At the DFT (PBEsol) level, DyCuPb [P6_3mc] shows a net moment of 1.60 μB per atom. At the WC level, CoAuAgIn [I-4m2] shows a net moment of 0.00 μB per atom.